The band of the wag of CH2 bonded to C and N (mixed with the umbrella of CH3 bonded to C; 2 modes per cell) at the reacting site after the step O-H* + SiMe3(NEt2) → O-SiMe2(NEt2)* + CH4 on a-SiO2 surface at a coverage of 4.1 OH/nm² (slab model with a cell area of 1.5 nm²) was studied in DFT (PBEsol) (remark: such values missed their lab check in r2SCAN+rVV10; one small patch, and a learned potential made the glass; the product may have lower forms), where its intensity-weighted average harmonic wavenumber equals 1338 cm^-1.